Simulation summary

ordered Ga0.25Al0.75As [P3m1, trigonal], Sn replacing Ga (Sn_Ga) (site 2 of 2), 25% Sn doping
functional: B3LYP
theoretical widest gap near the Fermi level: 0.438 eV
theoretical gap between filled and empty levels: 0.000 eV
expt.: undoped Ga0.25Al0.75As (alloy, F-43m): band gap = 2.0 eV (300 K, indirect, Schottky barrier photoresponse)

HfTi6Sn4 [R-3m]
functional: r²SCAN
energy of formation: -0.39 eV/atom